| compound | symmetry | case | functional | remark | result |
|---|---|---|---|---|---|
| ZrTaC2 | R-3m | (10-14) slab | r²SCAN | on (10−14), O next to Zr, H to C and Zr | activation barrier Ea for H2O(ads) dissociation calculated with the r2SCAN functional 0.36 eV; TS energy for H2O bond scission calculated with the r2SCAN meta-GGA -0.362 eV |
| SrCuGa | P213 | - | r²SCAN+rVV10 | - | ΔEf -0.33 eV/atom |
| RbBiSiS4 | P21/c | (10-3) surface | r²SCAN | perhaps lowered by a distortion | surface energy 0.19 J m⁻² |
| HfTiRe | Imma | (001) slab | r²SCAN | - | surface energy 2.61 J m⁻² |
| Er2CBi | P63/mmc | - | r²SCAN | 4f moments left out | magnetic moment per atom 0.00 μB/atom |
| Ac2SnI2 | R-3m | - | r²SCAN+rVV10 | - | rigidity modulus 12 GPa; E 29 GPa |
| HgCd2Te3 | Cc | (33-1) slab | r²SCAN+rVV10 | - | surface energy 0.33 J m⁻² |
| Ti5Si2C3 | R-3m | Va_Si× center | r²SCAN | - | change in net magnetic moment per vacancy 0.11 μB |
| YPtAl5 | P4/mmm | - | r²SCAN | - | magnetic moment per atom 0.00 μB/atom |
| Hf3SnO8 | P2 | (111) slab | r²SCAN | - | energy change upon NH3 adsorption on a metal or metalloid ion -1.98 eV |
| RuIn15Ga16Sb32 | C2 | - | r²SCAN+rVV10 | the magnetic order is undecided | maximum local moment m_max 0.47 μB; magnetisation μ0M 0.00 T; FM stabilisation energy against the most favourable competing order -3 meV per magnetic atom |
| HfNi4As2 | P42/mnm | (211) slab | r²SCAN | - | r2SCAN-calculated hydrogen adsorption energy ΔE_H -0.85 eV; r2SCAN-calculated sulfur adsorption energy ΔE_S -2.39 eV; E_ads(H) − E_ads(S) (r2SCAN) 1.54 eV |
| Ca2Sn3O8 | R-3m | - | r²SCAN+rVV10 | - | ρ_calc 5.23 g/cm³; formation energy ΔEcp relative to the most competing phases 43 meV atom⁻¹; E_coh 5.28 eV/atom |
| ordered Hg0.8Cd0.2S | P3m1 | - | r²SCAN+rVV10 | - | ρ_calc 7.00 g/cm³; formation energy ΔEcp relative to the most competing phases 36 meV atom⁻¹; E_coh 2.28 eV/atom |
| Y4In2N | I4/mmm | - | r²SCAN+rVV10 | - | volume per atom 25.1 Å³ per atom |
| Fe4Pt | I4/m | interstitial Al | r²SCAN | with the framework broken | Eb of one added Al atom -3.73 eV |
| ordered Sn0.25Ge0.75O2 | P3221 | - | r²SCAN | - | rigidity modulus 18 GPa; E 46 GPa |
| HfPd4In3 | I4/mmm | - | r²SCAN | - | magnetic moment per atom 0.00 μB/atom |
| AgIn5O8 | F-43m | - | r²SCAN+rVV10 | - | B0 146 GPa |
| TiFe6Ga6 | Immm | (010) slab | r²SCAN | - | r2SCAN-calculated nitrogen adsorption energy ΔE_N -0.55 eV; r2SCAN-calculated oxygen adsorption energy ΔE_O -0.86 eV; E_ads(N) − E_ads(O) (r2SCAN) 0.305 eV |
| TaNbMo | Fmm2 | - | r²SCAN | - | ΔEf -0.07 eV/atom |
| Zn2GeTe4 | I-4 | - | HSE06 | - | ΔEf -0.36 eV/atom |
| ordered Mg0.75Hg0.25O | Pmn21 | (010) slab | r²SCAN | - | surface energy 1.03 J m⁻² |
| Sr2SnBi2 | Immm | - | r²SCAN | - | magnetic moment per atom 0.00 μB/atom |
| Ag2SnTe2Se | Cmc21 | interstitial Na | the study of a defect (r²SCAN+rVV10, against HSE06's band edges) | - | defect formation energy for a midgap Fermi level, minimized over the allowed atomic chemical potentials 0.60 eV; interstitial formation energy at mid-gap (elemental reference) -1.43 eV |
| C4H6O2N4 | Cmcm | - | r²SCAN+rVV10 | - | ΔEf -0.43 eV/atom |
| GdO | Fm-3m | - | r²SCAN | - | volume per atom 14.5 Å³ per atom |
| AlGeSe3 | P-31m | (0001) slab | the study of adsorption in HSE06 (starting from r²SCAN+rVV10's structures) | - | HSE06 adsorption energy of CO -0.01 eV |
| KGa(SO4)2 | C2/m | (11-2) surface | r²SCAN | - | surface energy 0.37 J m⁻² |
| Mg2Ir5GaB2 | P4/mbm | - | r²SCAN | - | elongation of the crystal's equilibrium form 1.12; degree of flatness of the equilibrium particle shape 1; largest {hkl} Wulff area fraction 33 %; weighted surface energy of the Wulff shape 2.182 J m⁻²; energy of formation of a 5 nm nanocrystal -0.364 eV/atom; degree of sphericity of the equilibrium crystal habit 0.96 |
| GdNiGa4 | Cmcm | - | r²SCAN | - | rigidity modulus 53 GPa; E 135 GPa |
| CuHf6N4 | Cmcm | Va_N× center, N-rich | r²SCAN | - | defect formation enthalpy ΔHf 3.66 eV |